r²SCAN+rVV10 run on polar orthorhombic (Pca21) ZrO2 with Nd on 6.25% of the cation sites and compensating vacancies on 1.56% of the O sites, clamped to the polar phase's (111) plane at -2% biaxial strain, in its own lowest orientation, one quasi-random Zr30Nd2O63 cell (remark: not checked against measurements) finished: total energy difference with respect to the Pca2_1 ferroelectric film = -0.8 meV per formula unit